Q: What does r²SCAN give for La2Cu4ZnAl3 (P-4m2)?
A: The imaginary part of the interband dielectric function at 0.5 eV is 84, the imaginary part of the interband dielectric function at 0.75 eV is 51, the imaginary part of the interband dielectric function at 1 eV is 34, the imaginary part of the interband dielectric function at 1.25 eV is 26, the imaginary part of the interband dielectric function at 1.5 eV is 18 and the imaginary part of the interband dielectric function at 2 eV is 10.